Simulation summary

DFT-LDA gives Br substituting for Te in WVS2Te2 (P-6m2) (1 in 8) (remark: doubtful: it includes the strain energy of another functional's geometry) a substitution energy of -1.9 eV.
GGA-PBEsol predicts that a B-for-Zn substitution in kesterite-type copper zinc germanium selenide (substituted fraction x = 1/4) has a substitution energy of 2.3 eV.
r²SCAN predicts that a Pb-for-As substitution (8-fold site) in Hf₂SiAs₃ (P4̄m2, no. 115) (substituted fraction x = 1/12) has a substitution energy of 2.3 eV.
RPBE gives a Sb-for-Sn substitution in Sr₂TiSnO₆ (I4/m, no. 87) (substituted fraction x = 1/4) (remark: doubtful: it includes the strain energy of another functional's geometry) a substitution energy of 1.7 eV.